1. GeSi6 (Cm), point defect C_Ge (site 2 of 2), 1 in every 6 substituted: PBEsol (remark: doubtful: it includes the strain energy of another functional's geometry) substitution energy 1.0 eV